First-principles data

1. Sr3IrN3 (P63/m, #176): PBE formation energy -0.51 eV per atom
2. LuPt2In (Fm-3m, #225): r2SCAN density 15.18 g/cm³, energy above competing phases 40 meV/atom, cohesive energy 5.54 eV/atom, states at Fermi level 0.40 per eV per atom
3. Mg2HgZnPo4 (I-42m): r²SCAN+rVV10 density 6.75 g/cm³, energy above competing phases 24 meV/atom, cohesive energy 2.40 eV/atom
4. RbGaZrF6 (Cmcm, #63): r2SCAN volume 17.1 Å³ per atom
5. ZrBeZn (P63mc, #186): r2SCAN density 5.98 g/cm³, cohesive energy 3.92 eV/atom, states at Fermi level 0.24 per eV per atom
6. NaLi2AsO4 (I-42m, #121): HSE06 computed band gap 6.18 eV
7. LiMgTi4Pd4 (P4/mmm, #123): r2SCAN volume 15.3 Å³ per atom
8. (111) YRu surface (Pm-3m, #221): r2SCAN surface energy 1.52 J/m²
9. LaPtP (P63/mmc): r2SCAN formation energy -1.55 eV per atom
10. Fe(OH)F (P-3m1, #164): r²SCAN+rVV10 density 3.66 g/cm³, energy above competing phases 99 meV/atom, cohesive energy 4.32 eV/atom, states at Fermi level 0.26 per eV per atom
11. Y3NiPd2Tl3 (P-6, #174): r2SCAN magnetic moment 0.00 μB per atom
12. BaAu2SnSe4 (I222, #23): r2SCAN computed band gap 1.02 eV
13. K2FeTiSe4 (P2/c): r2SCAN largest atomic moment 3.53 μB, magnetisation 0.00 T, lead of parallel spins over the best other order -10.2 meV per magnetic atom
14. ideal beta-cristobalite silica: HSE06 computed band gap 7.16 eV; vs experiment: SiO2 (phase not stated): band gap 9.0 eV (indirect)
15. TlGeTe2 (C2/c): r²SCAN+rVV10 density 7.17 g/cm³, energy above competing phases 16 meV/atom, cohesive energy 3.04 eV/atom, states at Fermi level 0.26 per eV per atom
16. Nb3Co5Ga (P63/mcm, #193): r2SCAN magnetic moment 0.97 μB per atom
17. Ti3B2 (P4/mbm, #127): r2SCAN formation energy -0.64 eV per atom
18. thallium bismuth selenide (R-3m, #166): r²SCAN+rVV10 computed least direct gap 0.78 eV
19. Ni5Al6Si4 (I4/mmm): r2SCAN density 4.48 g/cm³, energy above competing phases 36 meV/atom, cohesive energy 4.70 eV/atom, states at Fermi level 0.33 per eV per atom
20. α-ditungsten carbide (P-3m1, #164): r2SCAN formation energy 0.07 eV per atom; vs experiment: formation enthalpy -26.4 kJ/mol, or -0.0912 eV/atom (298 K)
21. RbLi3TiS4 (R3m): the Bethe-Salpeter equation (on r²SCAN's bands) binding energy of the lowest singlet exciton by the Bethe-Salpeter equation 1.812 eV, height of the first bright exciton above the lowest singlet 195 meV, total oscillator strength of the first bright exciton 0.21 per nm³, best-polarised oscillator strength of the first bright exciton 0.6 per nm³, height of the lowest singlet exciton above the lowest triplet 208.7 meV
22. KPdCl3 (Cmcm, #63): r2SCAN largest atomic moment 1.12 μB, magnetisation 0.00 T, lead of parallel spins over the best other order -145 meV per magnetic atom
23. Rb2MnS6 (R-3, #148): r2SCAN volume 23.0 Å³ per atom
24. Li3PO2F4 (I-42m): HSE06 computed band gap 7.97 eV